Calculated properties

| compound | space group | case | method | remark | result |
|---|---|---|---|---|---|
| Ca2HgO2Cl2 | C2/m | - | r²SCAN | - | lowest zone-center optical phonon frequency (negative if imaginary) 92.04 cm⁻¹; relative permittivity ε_r (electronic contribution, averaged over directions) 3.281; static refractive index n(0) averaged over directions 1.811 |
| Ti2CO | I41/amd | - | SevenNet-0 (machine-learned potential) | - | lowest zone-center optical phonon frequency (negative if imaginary) 135.5 cm⁻¹ |
| magnesium acetylide | P42/mnm | - | r²SCAN | - | lowest zone-center optical phonon frequency (negative if imaginary) -109.7 cm⁻¹; relative permittivity ε_r (electronic contribution, averaged over directions) 3.908; static refractive index n(0) averaged over directions 1.977; birefringence (n_e − n_o) -0.157 |
| IrCoNi2Si2 | P4mm | with the lattice vectors of IrPdNi2Si2 | HSE | doubtful: the run may have ended in a false, metastable or unconverged electronic or spin state | lowest zone-center optical phonon frequency (negative if imaginary) -477.1 cm⁻¹ |